DFT results

With MACE-MPA-0 (machine-learned potential), we obtain for YOs2GeP in I4mm a G$_{VRH}$ of 67.58 GPa, an E$_{VRH}$ of 177.5 GPa, a single-crystal elastic constant C11 of 268.0 GPa, a single-crystal elastic constant C12 of 90.91 GPa, a single-crystal elastic constant C13 of 118.8 GPa and a single-crystal elastic constant C33 of 233.9 GPa.
Calculations on HfPt2Se3Te3 in Cm (on the lattice of VPt2Se3Te3) with HSE06 hybrid DFT yield a theoretical E$_{gap}$ of 0.00 eV.
Calculations on Ni$_{5}$GaAs in P4/mmm with SevenNet-0 (machine-learned potential) yield a cell volume per atom of 12.3 A^3/atom.
Calculations on Na$_{4}$CuCl$_{5}$ in R3m with DFT (PBEsol) yield an E$_{f}$ of -1.45 eV/atom.
Calculations on Ba3In2O6 in I4/mmm with r2SCAN meta-GGA yield an E$_{f}$ of -2.45 eV/atom.
Calculations on CuInBr$_{4}$ in C2/m ((100) in-plane biaxial strain of +1.2%) with PET-MAD-S 1.6+D3(BJ) (machine-learned potential) yield a cell volume per atom of 26.8 A^3/atom.
With rVV10, we obtain for Nb2Ni in Fmmm an average DOS within approximately ±0.2 eV of the Fermi level of 0.853 states/eV per atom and a Fermi velocity averaged over the Fermi surface of 4.105 10⁵ m/s.
With N12, we obtain for La$_{2}$Co in R$\bar{3}$m (using the La$_{2}$Rh cell parameters) an average DOS within approximately ±0.2 eV of the Fermi level of 1.139 states/eV per atom and a Fermi velocity averaged over the Fermi surface of 3.065 10⁵ m/s.
With HSE06 hybrid DFT, we obtain for SrPtCu$_{4}$ in P$\bar{6}$m2 an average DOS within approximately ±0.2 eV of the Fermi level of 0.205 states/eV per atom.
With r2SCAN meta-GGA, we obtain for Mg$_{4}$IrPtIn$_{2}$ in P$\bar{6}$m2 an average DOS within approximately ±0.2 eV of the Fermi level of 0.501 states/eV per atom, a G$_{VRH}$ of 31.41 GPa, an E$_{VRH}$ of 84.63 GPa, a single-crystal elastic constant C11 of 163.9 GPa, a single-crystal elastic constant C12 of 106.5 GPa and a single-crystal elastic constant C13 of 42.20 GPa.
Calculations on Nb$_{3}$TiC$_{2}$Ge$_{2}$ in P3m1 with r2SCAN meta-GGA yield a lattice parameter a of 3.200 Å, a unit cell dimension c of 12.71 Å, a density of 7.303 g/cm³ and an average nearest-neighbor distance ⟨d$_{NN}$⟩ of 2.316 Å.
With PBEsol+D3, we obtain for KAlTe$_{2}$ in Cccm (remark: doubtful: it includes the strain energy of another functional's geometry) a total energy with respect to the C2/c structure of 17.67 meV per atom.